formula; symmetry; method; remark; average electron effective mass [m0]
Ga2AlNP2; #119; GGA-PBEsol; -; 0.15
Mg6Zn2Se5STe2; #42; LMBJ; -; 0.26
Cs2CoSe2F; P-3m1; GGA-PBEsol; doubtful: a label or description may not fit the structure that was computed; 0.65
In2Ga2B4AsP7; #1; GGA-PBEsol; doubtful: the gap is so narrow that the bands may be inverted; 0.38